DFT results

According to HSE06, TiSc8C6 (space group #1) (middle dopant pair) (remark: doubtful: it includes the strain energy of another functional's geometry) has an interaction energy of the pair (negative for attraction) of -0.103 eV.